DFT results

amorphous InGaZnO₄ with a low mass density of 4.75 g cm⁻³, In atom (bonded to 5 O at 2.08 to 2.25 Å), pristine, quenched model 7 by HSE06 on r2SCAN geometries (remark: such values missed their lab check, which had only other elements; a learned potential made the glass) -> nuclear quadrupole interaction constant C_Q(¹¹⁵In) 229 MHz